Calculated properties

Crystal & Space group & System & Method & Remark & Result \\
\hline
LaSn$_3$ & #221 & with the lattice vectors of LaPb$_3$ & DFT-PBEsol & without LO-TO splitting & ω$_{max}$(Γ) 123 cm^-1 \\
ZrTe$_5$ & - & two-dimensional (2D) nanosheet, in-plane ε$_{xx}$ = ε$_{yy}$ = +2.4% & DFT (LDA) & - & work function 4.83 eV \\